1. monoclinic hafnia (P21/c), calcium on the hafnium site (Ca(Hf)), net spin 0 μB at charge 0 and 1 μB at charge -1, in a metastable form at charge -1: HSE (remark: one charge is never the lowest (negative U); from an extrapolated curve; such values missed their lab check) lattice relaxation energy in charge state 0, starting from the relaxed structure of charge state -1 2.95 eV
2. amorphous InGaZnO_x (In/Ga/Zn molar ratio 1/3/2), O atom (bonded to 1 In, 1 Ga and 1 Zn; 3.05 Å from the defect) at interstitial H (charge +1; as a hydroxyl; nearest metals Zn at 2.5 Å, In at 2.5 Å, Ga at 2.5 Å, Zn at 2.6 Å and In at 2.7 Å): r²SCAN (remark: not checked against measurements; a learned potential made the glass; without the cell's charged background, about 0.2 eV higher per unit of positive charge; with the core hole its sign may differ) initial-state ΔBE(O 1s) vs. the O mean in the defect-free film -0.15 eV, initial-state contribution to the O 1s binding energy shift, referenced to the same atom with no defect present 0.11 eV
3. gaseous GaMe(NCO), name: (isocyanato)(methyl)gallium: binary-encounter-Bethe (BEB) theory on Hartree-Fock orbitals with an ωB97M-V threshold (remark: not checked against measurements) total ionization cross section at an incident electron energy of 70 eV 9.79 Å², total ionization cross section at an incident electron energy of 100 eV 9.78 Å², total ionization cross section at an incident electron energy of 200 eV 8.16 Å², total ionization cross section at an incident electron energy of 500 eV 5.11 Å², total ionization cross section at an incident electron energy of 1000 eV 3.22 Å²
4. amorphous InGaZnO4 (cooled at 3 K/ps), O atom (bonded to 1 In, 1 Ga and 2 Zn; 3.61 Å from the defect) at an O vacancy holding one H (charge +1; as H on metal; the missing O was bonded to 1 In, 1 Ga and 2 Zn; nearest metals Zn at 1.7 Å, Zn at 1.8 Å, Ga at 2.1 Å, In at 3.0 Å and Zn at 3.2 Å): HSE06 on r²SCAN geometries (remark: such values missed their lab check; a learned potential made the glass; includes a lasting rearrangement of the glass) nuclear quadrupole coupling constant C_Q of ¹⁷O -4.28 MHz
5. gas-phase dissociative electron attachment e⁻ + TiCl3(OMe) → TiCl3 + OCH3⁻: r²SCAN-D4//ωB97X-D3(BJ) (remark: not checked against measurements) 0 K thermochemical limit for the reaction 2.77 eV
6. HCl-covered Si(110):H (one H atop each top-layer Si atom, 2.4 adsorbed HCl per nm²), removal of one surface atom as SiCl2(g), 1.25 nm² cell: RPBE//r²SCAN+rVV10 (remark: not checked against measurements; a rebuilt layer, which a real surface needn't reach; an upper bound) minimum removal energy over the sites sampled, any ligands coming from the surface 1.16 eV
7. P at the Σ5 (210)[001] symmetric tilt grain boundary in fcc Cu, one solute atom per 0.86 nm²: RPBE (remark: only its sign in r2SCAN was checked against measurements) change in ideal work of separation per segregant atom, Rice-Wang thermodynamic model, segregant remaining at its as-fractured site (negative if embrittling) -0.48 eV
8. bare (111)-oriented iridium surface, N atom (bonded to 2 C and Ta; N-C 1.45 Å, N-Ta 2.08 Å) of intact adsorbed Ta(NMe2)5, coverage 0.98 per nm²: r²SCAN on r²SCAN+rVV10 geometries (remark: partly dissociated, with a bond stretched by over 18%) net Bader charge of the nitrogen atom in the ground state -1.23 e
9. second intermediate in the aqueous oxidation of the Ge-Si bond of Ge(SiH3)2(OH)-SiH3 (a cluster model of SiGe) by H2O2, 3 further explicit waters, etchant at 1 mol/L, multistep oxidation; at this point: with the bond broken and nothing in its place: ωB97M-V/SMD//B3LYP-D4 intrinsic atomic orbital (IAO) charge on the Ge center -0.09 e, IAO atomic charge on the departing Si atom 1.00 e
10. gaseous AlCp3: PBE0-D3(BJ) dipole moment μ 0.67 D, HOMO eigenvalue -6.25 eV, theoretical HOMO–LUMO gap 5.48 eV, ZPE 658.1 kJ/mol, S°(298 K) 510 J/(mol K), harmonic wavenumber of the strongest infrared band 823 cm-1
11. 6.25 cat.% La + 6.25 cat.% Y co-doped tetragonal HfO2 (P42/nmc) with compensating O vacancies on 3.12% of O sites, stress-free, one quasi-random Hf28La2Y2O62 cell: r²SCAN+rVV10 (remark: not checked against measurements; the tetragonal cell is distorted, and is tetragonal only on average) shortest axis of the pseudocubic unit cell 5.115 Å, second-longest pseudocubic lattice parameter 5.117 Å, largest pseudocubic lattice parameter 5.161 Å
12. isolated neutral Y–Ag atom pair, lowest electronic state found, classical scattering by the repulsive part of the potential, by centre-of-mass energy: scalar-relativistic CCSD(T) (remark: not checked against measurements; less sure, as one determinant describes the pair poorly) σm at 100 eV 4.81 Å², σm at 300 eV 3.09 Å², σm at 1000 eV 1.78 Å², σm at 3000 eV 0.943 Å²